First-principles data

1. Ag9Al5Si in R3: DFT-PBEsol density of states within about 0.4 eV of the Fermi energy 0.223 states/eV per atom
2. D024 Pt3Ti in P63/mmc, no. 194: DFT-HSE06 density of states within about 0.4 eV of the Fermi energy 0.237 states/eV per atom
3. orthorhombic dichromium carbide (Cr2C) in Fddd, no. 70, -4.5% (001) biaxial strain, out-of-plane dimension fixed: DFT-r2SCAN density of states within about 0.4 eV of the Fermi energy 0.640 states/eV per atom, mean in-plane normal stress in the tension-positive convention -46.75 GPa
4. monoclinic ZrPt4STe9 in Cm, no. 8, constrained to the Hf4ZrSTe9 lattice: rVV10 density of states within about 0.4 eV of the Fermi energy 0.308 states/eV per atom